DFT results

According to rev-vdW-DF2, a MoSi₂N₄ homobilayer, layers parallel, in the stacking midway between AbBcBbA BcCaCcB and AbBcBbA CaAbAaC (4 GPa pressure applied perpendicular to the layers, first letter is the lowest site, anion sites in capitals) (remark: not checked against measurements) has an energy (enthalpy) relative to AbBcBbA BcCaCcB stacking of 25.17 meV per unit cell and an interlayer distance between facing atomic planes of 2.794 angstrom.